Simulation summary

- aminated monoclinic HfO2(001) with surface densities of 3.8 bridging NH2/nm² and 3.8 bridging OH/nm², band of the bend of NH bonded to three Hf (mixed with the twist of NH2 bonded to two Hf; bend of OH bonded to three Hf; the lower in wavenumber of 2 such; 2 modes per cell) at the reacting site after the step N-H* + HfCl4 → N-HfCl3* + HCl, 1.1 nm² cell: GGA-PBEsol (remark: such values missed their lab check in r2SCAN+rVV10; the product may have lower forms) intensity-weighted harmonic frequency ΣI_iω_i/ΣI_i 683 cm-1
- amorphous Ga-Zn oxide (Ga:Zn = 1:2), Zn atom (with a share of the trapped electrons; neighbours O at 2.03, 2.16 and 2.42 Å; nearest metal Zn at 2.44 Å; 2.08 Å from the defect) at an O vacancy holding one H (charge -1; as H on metal; the missing O was bonded to 1 Ga and 3 Zn; nearest metals Ga at 1.8 Å, Zn at 2.1 Å, Zn at 2.2 Å, Zn at 2.8 Å and Zn at 3.2 Å): r2SCAN ΔSCF (remark: not checked against measurements; a learned potential made the glass; metals trap two of the electrons, and in HSE06 such forms are almost never as stable as charge +1; without the cell's charged background, about 0.2 eV higher per unit of positive charge) ΔEB(Zn 2p) with respect to the pristine-film Zn average 0.50 eV
- c-BAs, W interstitial, neutral: HSE06 (partly with r2SCAN force constants) + T-matrix and Boltzmann transport (remark: the same calculation in r2SCAN missed its lab check; rough, as it's largely extrapolated to long waves; from a small supercell, whose images affect the defect strongly) phonon thermal conductivity at 300 K and a defect density of 1 × 10²¹ cm⁻³ 23.0 W/mK
- amorphous In-Ga oxide (In:Ga = 1:2), O atom (neighbours Ga at 1.85 Å (which has 4 O), Ga at 1.86 Å (4 O), Ga at 1.96 Å (5 O); 3.0 Å from the defect) at an O vacancy (charge +2; the missing O was bonded to 3 Ga; nearest metals Ga at 2.2 Å, Ga at 2.6 Å, Ga at 2.6 Å, Ga at 3.1 Å and Ga at 3.2 Å), 1 eV broadening, energy scale calibrated to ZnO's measured peak: LAK with a full core hole on r2SCAN geometries (remark: such values missed their lab check; a learned potential made the glass; includes a lasting rearrangement of the glass) E_onset (O K-edge, σ = 0.25 Mb) 532.37 eV, O K-edge absorption centroid position in the 528–548 eV window 538.90 eV, O K-edge NEXAFS peak position (1st of 2) 535.2 eV, O K-edge photoabsorption peak location (no. 2 of 2) 547.1 eV